Crystal	Symmetry	Method	Remark	Result
monoclinic Na₂CaNpSe₄	P2/m	r2SCAN+rVV10	-	average Bader volume per Na atom 9.6 Å3; average Bader volume per Ca atom 13.6 Å3; average Bader volume per Np atom 20.3 Å3; average Bader volume per Se atom 38.1 Å3
tetragonal Ni₈In₂P	P4/mmm	r²SCAN	-	average Bader volume per Ni atom 11.8 Å3; average Bader volume per In atom 14.2 Å3; average Bader volume per P atom 12.7 Å3
CePa9O20	P-1	r²SCAN	-	average volume per atom 13.7 Å3/atom
cubic Sr₂NiTiO₆	Fm3̄m	r2SCAN+U	-	number of electrons in occupied 3d states per Ni atom 7.9; Ni 3d-band center vs. VBM (occupied states) -4.42 eV; number of electrons in occupied 3d states per Ti atom 2.0; Ti 3d-band center vs. VBM (occupied states) -3.47 eV; number of electrons in occupied 2p states per O atom 5.0; O 2p-band center vs. VBM (occupied states) -2.41 eV
La3IrSi2	Pnma	r²SCAN	-	ħω_p 1.25 eV; Fermi-surface rms average of vF 2.42 ×10⁵ m/s; ρλ 81.0 ×10⁻¹⁶ Ω m²; smallest intraband plasma frequency 0.97 eV; ωp,max 1.65 eV; product of resistivity and electron mean free path along the most favourable axis 49.2 ×10⁻¹⁶ Ω m²
tetragonal MnRh₄Zn₂Ge	P4/mmm	r²SCAN	-	maximum spin moment within an atomic sphere 3.94 Bohr magnetons
hexagonal YRh₆Sb₄	P6̄m2	r²SCAN	-	closest Rh–Sb contact distance 2.56 Å; closest Y–Sb contact distance 3.20 Å
orthorhombic MgNiSi₃	Cmmm	r²SCAN	-	CIE 1976 lightness 75; a* coordinate in CIELAB color space 1; b* (CIELAB color) -2; CIELAB chroma 2
TmBi2O4I	P4/mmm	r2SCAN shifted to the HSE06 gap	4f levels left out	calculated E_onset − Eg 0.56 eV; direct absorption onset at α = 10 μm⁻¹ 3.62 eV; direct-transition absorption coefficient α(589 nm) 0.00 per μm; ideal solar cell efficiency for a 0.5 μm thick absorber with direct absorption only 5.6 %
Ac2CoScO6	C2/m	r2SCAN+U	-	closest Co–O contact distance 1.92 Å; closest Sc–O contact distance 2.06 Å; closest Ac–O contact distance 2.60 Å
tetragonal Sr₂Pd₄Zn₃In	P4̄m2	r²SCAN	-	Im ε_inter at ħω = 3 eV 7.0; Im ε_inter at ħω = 5 eV 4.1
monoclinic GdV₂O₄	C2	r²SCAN	-	ΘCW -103 K